DFT results

[r²SCAN+rVV10] monoclinic Tl2PbZrS4 (space group #15), at 300 K: lattice thermal conductivity within one 100 nm grain (a) = 0.64 W/(m K), lattice thermal conductivity within one 100 nm grain (b) = 0.84 W/(m K), lattice thermal conductivity within one 100 nm grain (c) = 0.80 W/(m K)
[HSE06+SOC] monoclinic Sr4Sn4O11 (space group #6): undoped conductivity over relaxation time (best conducting, 600 K) = 0.012 ×10¹⁸ per Ω m s, undoped conductivity over relaxation time (best conducting, 900 K) = 0.16 ×10¹⁸ per Ω m s, undoped conductivity over relaxation time (second, 600 K) = 0.0089 ×10¹⁸ per Ω m s, undoped conductivity over relaxation time (second, 900 K) = 0.12 ×10¹⁸ per Ω m s, undoped conductivity over relaxation time (third, 600 K) = 0.0075 ×10¹⁸ per Ω m s, undoped conductivity over relaxation time (third, 900 K) = 0.10 ×10¹⁸ per Ω m s